Ti3Ta3Si4(011) (Amm2), Ta termination above Si and Ta
functional: r2SCAN meta-GGA
vacuum work function: 3.6 eV

Ag2HgSnTe2Se2(010) (Fmm2), HgSnSe2 termination above Ag2Te2
functional: r2SCAN+rVV10
vacuum work function: 5.3 eV

B2 ScCu(111), Cu termination above Sc
functional: r2SCAN meta-GGA
vacuum work function: 3.5 eV

half-Heusler YPdSb(100), Pd termination above YSb
functional: r2SCAN meta-GGA
vacuum work function: 3.4 eV

V6PtGa(110) (Pm-3), 2 V termination above 2 V and PtGa
functional: r2SCAN meta-GGA
vacuum work function: 4.1 eV

CsCl-type IrAl(110), IrAl termination above IrAl
functional: r2SCAN meta-GGA
vacuum work function: 5.1 eV

Ni2O(PO4) (I41/amd), (103) surface, O termination above O
functional: r2SCAN meta-GGA
vacuum work function: 7.9 eV

Ti2Pt2AlSb(001) (I-42d), 2 Pt termination above Ti2AlSb
functional: r2SCAN meta-GGA
vacuum work function: 4.4 eV

FeGa3 (P42/mnm), (111) surface, ending in Ga over 2 Ga
functional: r2SCAN meta-GGA
vacuum work function: 4.6 eV

CuIn2AsSe2(101) (I-4m2), Cu termination above Se
functional: r2SCAN+rVV10
vacuum work function: 4.3 eV

europium hexaboride (EuB6) (Pm-3m), (110) surface, 2 B termination above 2 B
functional: r2SCAN meta-GGA
vacuum work function: 5.3 eV
measured: EuB6 (Pm-3m): work function 4.9 eV (probably apparent work function, thermionic emission)

Ti2Rh (I4/mmm), (001) surface, ending in Ti over Ti
functional: r2SCAN meta-GGA
vacuum work function: 3.5 eV